Calculated properties

With DFT (PBEsol), we obtain for Cu in the Σ5 (001) twist grain boundary of FCC Ir (solute coverage of one atom per 0.74 nm²) (remark: the same calculation in r2SCAN missed its lab check) an E_seg,min (from a bulk Ir substitutional site, negative if bound) of -0.26 eV. With r²SCAN+rVV10, we obtain for a surface O atom (bonded to 3 Hf, and to Hf of the adsorbate; 1.3 Å below the adsorbate-free surface's top heavy atom) beside the adsorbed product of the step O-Hf(NMe2)3* → O-Hf(NMe2)(NMeCH2)* + HNMe2 (earlier: Hf(NMe2)4 binds at O-H and loses NMe2 as HNMe2) on hydroxylated monoclinic HfO2 (-111) facet with 2.3 terminal OH and 2.3 μ-OH groups per nm² (0.76 nm⁻² coverage) (remark: the product may have lower forms) a minimum bond distance r_min(O–Hf) of 2.22 Å, a d_max(O–Hf) of 2.30 Å and a d(O–Hf_ads) of 2.05 Å. With r²SCAN+rVV10, we obtain for isopropoxodimethylaluminium adsorbed on a full inhibitor layer of acetic acid (bound by AcOH → C2H3O2* + ½ H2; 7.6 per nm²), less one molecule per cell, on clean (0001) surface of ruthenium (1.57 nm² periodic slab model) (remark: not checked against measurements; the inhibitors move aside, over an unknown barrier) a molecular adsorption energy (negative if bound) of -1.17 eV. With DFT (r2SCAN), we obtain for an O atom (bonded to 1 In, 1 Ga and 2 Zn; 3.09 Å from the defect) at an O vacancy holding one H (charge +1; as H on metal; the missing O was bonded to 1 Ga and 3 Zn; nearest metals Ga at 1.8 Å, Zn at 1.9 Å, Zn at 2.9 Å, Zn at 3.1 Å and Ga at 3.3 Å) in a-InGaZnO4 (cooling rate 3 K/ps) (remark: such values missed their lab check; a learned potential made the glass; includes a lasting rearrangement of the glass) an electric quadrupole coupling constant C_Q of the O-17 nucleus of 2.61 MHz and a ηQ of 0.58. Calculations on the band of the rock of CH3 bonded to Si (mixed with the antisymmetric Si-C stretch of CH3 bonded to Si; the 3rd highest in wavenumber of 3 such; 3 modes per cell) at the reacting site after the step O-H* + SiMe3(OEt) → O-SiMe3* + EtOH on a-SiO2 (4.1 OH/nm²) (slab model with a cell area of 1.5 nm²) with r²SCAN+rVV10 (remark: such values missed their lab check in r2SCAN+rVV10; one small patch, and a learned potential made the glass; the product may have lower forms) yield an intensity-weighted band centre (harmonic) of 695 1/cm and a harmonic frequency of the deuterated isotopologue (D replacing H) of 556 1/cm. With rev-vdW-DF2, we obtain for a 5-layer stack of BN in Ab Ca Ab Ca Ab stacking (stacking listed bottom to top, anions in uppercase) (remark: not checked against measurements) a lattice constant set equal to that of the freestanding monolayer of 2.509 Å, a per-interface interlayer cohesive energy of 21.33 meV/Å², an out-of-plane potential difference (top minus bottom, in vacuum) of 0.0 mV and a 2D polarization Pz (+z upward, normal to the layers) of 0.000 pC/m. Calculations on the H adatom on the Al-terminated Al3Ta(110) surface (1.4 H/nm², most stable site) with r²SCAN+rVV10 on rescaled rev-vdW-DF2 geometries (remark: the same calculation in rev-vdW-DF2 missed its lab check on pure metals) yield a dissociative adsorption energy of gaseous H2 per H atom (negative for exothermic adsorption) of 0.02 eV. Calculations on the gas-phase reaction Ge(hfac)2 + H2O → Ge(OH)(hfac) + Hhfac (hfac: hexafluoroacetylacetonato) with ωB97M-V//PBE0-D3(BJ) (remark: not checked against measurements) yield a reaction enthalpy ΔHr at T = 298 K of 26.7 kJ/mol, a G(products) − G(reactants) at 298 K and 1 bar of 13 kJ/mol, a G(products) − G(reactants) at 500 K and 1 bar of 1 kJ/mol and a G(products) − G(reactants) at 700 K and 1 bar of -11 kJ/mol. Calculations on a manganese atom occupying a zirconium lattice site (MnZr) in rock-salt ZrN in Fm-3m with DFT (PBEsol) (remark: not checked against measurements) yield a triply degenerate eigenvalue of the elastic dipole tensor (> 0 for dilatation of the crystal) of -4.0 eV. With harmonic transition-state theory on rev-vdW-DF2, we obtain for splitting of Mo(C2H5)Cl4* into co-products MoCl4* and C2H5* on the (110) face of molybdenum (remark: this method missed its lab check on barriers; only an estimate, as no saddle converged; a reactant or product has no intact minimum) a log10 kb (s⁻¹ per site, unit coverages) at 300 °C of -4.1. Calculations on SiHMe3 adsorbed on bare Si(100), with buckled dimers (p(2×2)) (coverage 0.85 × 10¹⁴ cm⁻², molecular state) with rev-vdW-DF2//r²SCAN+rVV10 (remark: the same calculation in r2SCAN+rVV10 missed its lab check) yield an adsorption energy (negative if bound) of -0.84 eV. Calculations on an arsenic atom occupying a silicon lattice site (AsSi) in beta-Si3N4 (orientationally averaged, 1×10²⁰ cm⁻³ defects in the -1 charge state, As displaced on relaxation into an interstitial–vacancy-like pair, without phonon–carrier scattering) with r²SCAN + T-matrix and Boltzmann transport (remark: this method missed its lab check on dopants that give free carriers; the defect's scattering is probably a little low; may not be converged in the phonon mesh; this method makes the pure crystal's conductivity far too high) yield a LTC at 300 K with the defect modelled solely by changes in interatomic force constants of 107 W/m-K. With rev-vdW-DF2, we obtain for the Sb_Al defect 4.4 Å beneath the Al/Ir-terminated (110) surface of IrAl a perpendicular height of antimony measured from the outermost atoms of the clean surface of -4.33 Å, a Sb off-centering distance of 0.06 Å, a distance from the antimony atom to its nearest iridium neighbor of 2.60 Å, a distance from the antimony atom to its nearest aluminum neighbor of 3.04 Å, a net charge on antimony (Bader partitioning) of 0.91 e and a max. host atom displacement of 0.15 Å. Calculations on the asymmetric 61.9° grain boundary (1 -5 5)/(-7 -1 1) (Σ17) in fcc Cu with LAK + Landauer transport (remark: the same calculation in r2SCAN missed its lab check) yield a specific resistance of 0.148 fΩ m², a mean electron reflectance with the (1 -5 5) grain as the incident side of 15.8 %, a mean electron reflectance with the (-7 -1 1) grain as the incident side of 13.0 % and an area-normalised Landauer conductance, G/A of 0.9740 ×10¹⁵ S/m². Calculations on a free-standing 0.83 nm diameter [100] nanowire of TiN in Fm-3m (24-atom Ti12N12 repeat unit, axial transport at 300 K) with DFT (r2SCAN) (remark: not checked against measurements) yield a Sharvin conductance at a Fermi-level offset of -0.2 eV of 6.86 G₀, a Sharvin conductance at a Fermi-level offset of -0.1 eV of 7.49 G₀, a Sharvin conductance at a Fermi-level offset of +0.1 eV of 7.99 G₀ and a Sharvin conductance at a Fermi-level offset of +0.2 eV of 7.96 G₀. Calculations on the gas-phase dissociation Ir(C2H4)(CO)⁻ → Ir(C2H4)⁻ + CO with ωB97M-V//ωB97X-D3(BJ) (remark: not checked against measurements; unsure, as CCSD(T) disagrees; a ground state's spin is unsure; spin-contaminated) yield a dissociation energy at 0 K of 3.18 eV.